Computed values

When Mn diffusion along the coincidence interface of Cu(111) with Ti-terminated TiN(111) (matched at 4:3 surface cells, rotated by 30°, TiN strained by -2.4% and -2.4%) is calculated with DFT-r2SCAN (remark: this method missed its lab check; an idealized interface), the migration barrier of the pair of substitutional Mn and a vacancy on Cu sites (along [-101]) is 0.57 eV and the migration barrier of the pair of substitutional Mn and a vacancy on Cu sites (along [1-21]) is 0.57 eV.
When Mn diffusion along the coincidence interface of Cu(111) with β-Si3N4(0001) (matched at 9:1 surface cells, rotated by 0°, Si3N4 strained by -0.3% and -0.3%) is calculated with DFT-r2SCAN (remark: this method missed its lab check; an idealized interface), the migration barrier of the pair of substitutional Mn and a vacancy on Cu sites (along [-101]) is 1.00 eV, the migration barrier of the pair of substitutional Mn and a vacancy on Cu sites (along [1-21]) is 1.00 eV, the migration barrier of the Mn interstitial or interstitialcy (along [-101]) is 1.89 eV and the migration barrier of the Mn interstitial or interstitialcy (along [1-21]) is 1.89 eV.
We ran DFT-r2SCAN on Mn diffusion along the coincidence interface of Cu(111) with Si-terminated 3C-SiC(111) (matched at 13:9 surface cells, rotated by 13.9°, SiC strained by -1.4% and -1.4%) (remark: this method missed its lab check; an idealized interface) and found that its migration barrier of the pair of substitutional Mn and a vacancy on Cu sites (along [-101]) is 0.96 eV and its migration barrier of the pair of substitutional Mn and a vacancy on Cu sites (along [1-21]) is 0.96 eV.